Computed values

Task: estimate the LAK on r²SCAN geometries result for an O atom (bonded to 3 Ga; 3.92 Å from the defect) at an O vacancy holding one H (charge -1; as H on metal; the missing O was bonded to 1 In and 2 Ga; nearest metals Ga at 1.9 Å, Ga at 1.9 Å, Zn at 3.0 Å, Ga at 3.1 Å and Ga at 3.2 Å) in amorphous phase of In-Ga-Zn-O with 1:2:1 cation stoichiometry (remark: such values missed their lab check; a learned potential made the glass; it may ionize in a larger cell; metals trap two of the electrons, and in HSE06 such forms are almost never as stable as charge +1; includes a lasting rearrangement of the glass).
Answer: ¹⁷O quadrupolar coupling constant C_Q 4.47 MHz

Task: estimate the LAK on r²SCAN geometries result for an O atom (bonded to 4 In; to 3 In without the defect; 3.35 Å from the defect) at an O vacancy (charge +2; the missing O was bonded to 2 In and 1 Ga; nearest metals Ga at 2.0 Å, In at 2.3 Å, In at 2.5 Å, Ga at 2.7 Å and In at 3.0 Å) in amorphous In-Ga-O with In:Ga = 2:1 (remark: such values missed their lab check; a learned potential made the glass).
Answer: ¹⁷O quadrupolar coupling constant C_Q 2.93 MHz

Task: estimate the PBEsol ΔSCF on r²SCAN+rVV10 geometries result for a C atom (bonded to 3 H and C; 0.9 Å above the adsorbate-free surface's top heavy atom) of intact adsorbed iPrOH on surface of dried amorphous SiO2, with exposed Si atoms under strain and 1.4 free OH per square nanometre (at a coverage of 0.69/nm²) (remark: not checked against measurements; one small patch, and a learned potential made the glass; the surface is metastable, as it has a lower form; at best metastable, as a reacted form is lower).
Answer: C 1s chemical shift with respect to C bonded to 3 H and C in isopropyl alcohol vapor, averaged over 2 atoms 0.51 eV

Q: What does PBEsol on HSE06 geometries give for a substitutional N impurity at the O site neighboring a substitutional Ti impurity at the Hf site in ordered Hf0.5Zr0.5O2 [Pc, No. 7] (polar orthorhombic phase, Hf and Zr in alternate (001) planes, charge 0, spin 1/2, on the O site with 2 Hf and 1 Zr at a mean 2.11 Å, about C1 symmetry, nucleus: O with 1 Hf at 2.05 Å, 1 Ti at 2.07 Å and 1 Zr at 2.16 Å, 2.62 Å from the atom with the most spin) (remark: this charge is never the stable one)?
A: The isotropic hyperfine parameter a for ¹⁷O is -7.49 MHz, the ¹⁷O anisotropic HFCC A_aniso (A∥ = A_iso + 2A_aniso) is -9.21 MHz and the Voronoi atomic spin population ρ is 0.058 electrons.